Q: What does CHGNet 0.3.0 (machine-learned potential) give for LaBiFe2O6 (space group R3)?
A: The VRH shear modulus G is 40.85 GPa, the Young's modulus E in the Hill approximation is 106.4 GPa, the stiffness matrix element C11 is 175.6 GPa, the stiffness matrix element C12 is 95.70 GPa, the stiffness matrix element C13 is 52.36 GPa and the stiffness matrix element C33 is 105.2 GPa.

Q: What does PET-OMat-S (machine-learned potential) give for C1 Hf2 N6 Zr5 (space group Cm)?
A: The VRH shear modulus G is 139.2 GPa, the Young's modulus E in the Hill approximation is 349.1 GPa, the Poisson's ratio (Voigt–Reuss–Hill average) is 0.254, the longitudinal sound velocity vl (polycrystalline) is 6.893 km s⁻¹, the isotropic aggregate VS is 3.960 km s⁻¹ and the Debye temperature from elastic wave velocities is 569.6 K.